{"formula": "surface reaction Mo(HBr)(NH2)Br(ads) → Mo(NH2)Br(ads) + HBr(ads) on Mo/N-terminated β-Mo2N(001)", "xc": "optB88-vdW//rev-vdW-DF2", "remark": "the same calculation in rev-vdW-DF2 missed its lab check", "E_a from the adsorbed reactant [eV]": 0.11}
{"formula": "the reaction Al(hfac)(CH3)2* → Al(hfac)(CH3)* + CH3* on Rh(111)", "case": "hfac: hexafluoroacetylacetonate", "xc": "r2SCAN+rVV10//rev-vdW-DF2", "remark": "the same calculation in rev-vdW-DF2 missed its lab check; a bond is so stretched that an adsorbate may be little more than its pieces; the slab's lower magnetic state isn't used", "E_a from the adsorbed reactant [eV]": 0.20}
{"formula": "H elimination from adsorbed Pt(CH2CHCH2)2 to adsorbed Pt(CH2CHCH2)(CH2CHCH) on Si-terminated PtSi(011) (lattice axes b < a < c) carrying 15.8 preadsorbed Si/nm²", "case": "simulation cell of 1.58 nm² in the surface plane", "xc": "RPBE//rev-vdW-DF2", "remark": "the surface itself rearranges; the layer rearranges into a higher form than its reference, and a lower one may exist; the search may have missed a lower arrangement of the layer", "E_a from the adsorbed reactant [eV]": 1.54, "transition-state energy referenced to the vapour-phase reactant [eV]": -0.02}
{"formula": "reaction Ru(C2H5)Cp(CO)2* → Ru(C2H5)(CO)2* + (Cp)* on Ru(10-15) precovered with 8.9 CO per nm²", "case": "simulation cell of 1.69 nm² in the surface plane", "xc": "rev-vdW-DF2", "remark": "this method missed its lab check on clean surfaces' barriers; the barrier may be far too high, as the path may not begin at the reactant's lowest pose; DFT didn't follow the whole path", "E_a from the adsorbed reactant [eV]": 1.11}
{"formula": "CH3O(a) → HCHO(a) + H(a) on the Ir(100) facet", "xc": "r2SCAN+rVV10//rev-vdW-DF2", "remark": "the same calculation in rev-vdW-DF2 missed its lab check", "E_a from the adsorbed reactant [eV]": 0.61}
{"formula": "CH3NH* dissociation to CH3* + NH* on Ni2Al3(10-11)-Al", "xc": "r2SCAN+rVV10//rev-vdW-DF2", "remark": "the same calculation in rev-vdW-DF2 missed its lab check", "E_a from the adsorbed reactant [eV]": 2.34}
{"formula": "Al(C2H5)3(ads) → Al(C2H5)2(ads) + C2H5(ads) on Al3Ti(110) (Al termination, Al precoverage 17.1 nm⁻²)", "case": "simulation cell of 1.4 nm² in the surface plane", "xc": "RPBE//rev-vdW-DF2", "remark": "the surface itself rearranges; the reactant is unbound in this method, so this means little", "E_a from the adsorbed reactant [eV]": 0.13}
{"formula": "CH3* → CH2* + H* on the Al-terminated D0₂₃ ZrAl3(110) surface", "xc": "RPBE//rev-vdW-DF2", "E_a from the adsorbed reactant [eV]": 1.44}
{"formula": "Mo(CH2CHCHCH2)3* → Mo(CH2CHCHCH2)2(CH2CHCCH2)* + H* on Mo(110) precovered with 11.4 O/nm²", "case": "simulation cell of 1.75 nm² in the surface plane", "xc": "RPBE//rev-vdW-DF2", "remark": "the layer has a lower arrangement that the search missed; the barrier may be far too high, as the path may not begin at the reactant's lowest pose; the layer rearranges into a higher form than its reference, and a lower one may exist", "E_a from the adsorbed reactant [eV]": 1.57}
{"formula": "the reaction Si2Cl6* → 2 SiCl3* on Ni/Si-terminated NiSi(111) precovered with 7.8 Ni per nm²", "case": "1.16 nm² cell", "xc": "RPBE//rev-vdW-DF2", "remark": "an adsorbed state may be short-lived; the path may rise further; only an estimate, as no saddle converged; the reactant is unbound in this method, so this means little", "E_a from the adsorbed reactant [eV]": 0.02}
{"formula": "transfer of one chlorine atom from NiCl2* to the surface, leaving NiCl*, on NiAl(110) (Al/Ni-terminated, 5.3 preadsorbed C2H5/nm²)", "case": "simulation cell of 0.94 nm² in the surface plane", "xc": "r2SCAN+rVV10//rev-vdW-DF2", "remark": "the same calculation in rev-vdW-DF2 missed its lab check on clean surfaces' barriers; the layer rearranges into a lower form than its reference; the layer has a lower arrangement that the search missed; the saddle has no imaginary mode on a rigid slab; counts from the reactant's rearranged layer; the top may be too high, as its layer is in a higher form than the reactant's", "E_a from the adsorbed reactant [eV]": 0.53}
{"formula": "the reaction SiBr2Cl* → SiBr2* + Cl* on Mo/Si-terminated tetragonal MoSi2(110)", "xc": "rev-vdW-DF2", "remark": "this method missed its lab check; the saddle has no imaginary mode on a rigid slab", "E_a from the adsorbed reactant [eV]": 0.30}
{"formula": "decomposition of adsorbed SiCl2 to adsorbed SiCl and adsorbed Cl on silicon-terminated HfSi(210) (indexed with b < c < a)", "xc": "optB88-vdW//rev-vdW-DF2", "remark": "the same calculation in rev-vdW-DF2 missed its lab check", "E_a from the adsorbed reactant [eV]": 0.06, "transition-state energy referenced to the vapour-phase reactant [eV]": -2.56}
{"formula": "the reaction CH3CH2CH2C* → CH3CH2CHC* + H* on Al/Cu-terminated η2-CuAl(001) (axes b < c < a)", "xc": "r2SCAN+rVV10//rev-vdW-DF2", "remark": "the same calculation in rev-vdW-DF2 missed its lab check", "E_a from the adsorbed reactant [eV]": 1.14}
{"formula": "SiHI_ads → SiH_ads + I_ads on silicon-terminated Mo5Si3(110)", "xc": "r2SCAN+rVV10//rev-vdW-DF2", "remark": "the same calculation in rev-vdW-DF2 missed its lab check", "E_a from the adsorbed reactant [eV]": 0.29}
{"formula": "SiHCl3* → SiCl3* + H* step on IrSi(011) with Si termination, axes b < a < c, and 19.1 Ir per nm² preadsorbed", "case": "simulation cell of 1.57 nm² in the surface plane", "xc": "rev-vdW-DF2", "remark": "this method missed its lab check on clean surfaces' barriers; the surface itself rearranges; it may split as it lands; further bonds break past the saddle", "E_a from the adsorbed reactant [eV]": 0.31}
{"formula": "SiH4(ads) → SiH3(ads) + H(ads) on NbSi2(10-12) (Si termination, Br precoverage 6.5 nm⁻²)", "case": "simulation cell of 1.53 nm² in the surface plane", "xc": "optB88-vdW//rev-vdW-DF2", "remark": "the same calculation in rev-vdW-DF2 missed its lab check on clean surfaces' barriers; the surface itself rearranges", "E_a from the adsorbed reactant [eV]": 0.80, "E_a of the reverse step, with the products adsorbed apart as the reference [eV]": 0.78, "transition-state energy referenced to the vapour-phase reactant [eV]": 0.52}
{"formula": "reaction SiH4* → SiH3* + H* on Si-terminated CoSi2(111) precovered with 2.7 Me-amd per nm²", "case": "1.49 nm² cell, Me-amd: N,N'-dimethylacetamidinate", "xc": "rev-vdW-DF2", "remark": "this method missed its lab check on clean surfaces' barriers; the layer rearranges into a lower form than its reference; the layer has a lower arrangement that the search missed; counts from the reactant's rearranged layer", "E_a from the adsorbed reactant [eV]": 0.77, "E_a of the reverse step, with the products adsorbed apart as the reference [eV]": 1.75}
{"formula": "SiH3CH3(ads) → SiH2CH3(ads) + H(ads) on TaSi2(10-12) (Si termination, Br precoverage 7.9 nm⁻²)", "case": "simulation cell of 1.53 nm² in the surface plane", "xc": "r2SCAN+rVV10//rev-vdW-DF2", "remark": "the same calculation in rev-vdW-DF2 missed its lab check on clean surfaces' barriers; the surface itself rearranges; an adsorbed state may be short-lived; the layer has a lower arrangement that the search missed; the layer rearranges into a higher form than its reference, and a lower one may exist; may include a further rebuilding of the surface; only an estimate, as no saddle converged", "E_a from the adsorbed reactant [eV]": 1.23}
{"formula": "reaction Hf(N(CH3)2)3(NH2)(Cp)* → Hf(N(CH3)2)3(Cp)* + NH2* on Hf/N-terminated HfN(100)", "xc": "r2SCAN+rVV10//rev-vdW-DF2", "remark": "the same calculation in rev-vdW-DF2 missed its lab check; only an estimate, as no saddle converged", "E_a from the adsorbed reactant [eV]": 0.95}
{"formula": "the reaction Si3H8* → SiH3SiH2SiH2* + H* on Co/Si-terminated CoSi(100) precovered with 3.2 Me-amd per nm²", "case": "1.56 nm² cell, Me-amd: N,N'-dimethylacetamidinate", "xc": "rev-vdW-DF2", "remark": "this method missed its lab check on clean surfaces' barriers; it may split as it lands; the layer has a lower arrangement that the search missed", "E_a from the adsorbed reactant [eV]": 0.50}
{"formula": "SiH2CH3–H bond-breaking step SiH3CH3* → SiH2CH3* + H* on Si-terminated t-WSi2(112) with 4.8 CH3 nm⁻² preadsorbed", "case": "simulation cell of 1.24 nm² in the surface plane", "xc": "optB88-vdW//rev-vdW-DF2", "remark": "the same calculation in rev-vdW-DF2 missed its lab check on clean surfaces' barriers; the surface itself rearranges; the layer rearranges into a higher form than its reference, and a lower one may exist; the barrier may be too low, as DFT didn't follow the whole path; DFT didn't follow the whole path", "E_a from the adsorbed reactant [eV]": 0.90, "E_a of the reverse step, with the products adsorbed apart as the reference [eV]": 1.11, "transition-state energy referenced to the vapour-phase reactant [eV]": 0.59}
{"formula": "reaction Al(CH3CH(CH2)CH3)3* → Al(CH3CH(CH2)CH3)2* + CH3CH(CH2)CH3* on Al-terminated RuAl(100) precovered with 1.9 CH3CH(CH2)CH3 per nm²", "case": "simulation cell of 1.61 nm² in the surface plane", "xc": "RPBE//rev-vdW-DF2", "remark": "the reactant is unbound in this method, so this means little", "E_a from the adsorbed reactant [eV]": 0.60}
{"formula": "elementary step *SiF2N(CH3)2 → *SiFN(CH3)2 + *F on the Si/Ti-terminated (131) facet of TiSi2 (C54 structure, a < b < c)", "xc": "RPBE//rev-vdW-DF2", "E_a from the adsorbed reactant [eV]": 0.04}
{"formula": "CCHCHCHC(ads) → CHCHCHC(ads) + C(ads) on the mixed Al/Cu-terminated θ-CuAl2(101) surface", "xc": "RPBE//rev-vdW-DF2", "remark": "the surface itself rearranges", "E_a from the adsorbed reactant [eV]": 0.96}
{"formula": "reaction Ta(NH2)Cp(CO)2* → TaCp(NH)(CO)2* + H* on N-terminated ε-TaN(10-11)", "xc": "RPBE//rev-vdW-DF2", "E_a from the adsorbed reactant [eV]": 0.57}
{"formula": "splitting of SiH2OCH(CH3)2* into CH3CH(CH3)O* + SiH2* on the mixed silicon/titanium-terminated Ti5Si3(0001) surface", "xc": "RPBE//rev-vdW-DF2", "remark": "the program warned about an electronic state; the barrier may be too low, as DFT didn't follow the whole path", "E_a from the adsorbed reactant [eV]": 0.41}
{"formula": "reaction Ti(CH3)(NH3)Cp2* → Ti(CH3)Cp2* + NH3* on N/Ti-terminated TiN(100)", "xc": "rev-vdW-DF2", "remark": "this method missed its lab check", "E_a from the adsorbed reactant [eV]": 0.32}
{"formula": "the reaction cyclo[CH2CH2CHCHCH2CHCHCH]* → cyclo[CCHCH2CH2CHCHCH2CH]* + H* on Pt(111)", "xc": "rev-vdW-DF2", "remark": "this method missed its lab check", "E_a from the adsorbed reactant [eV]": 0.66}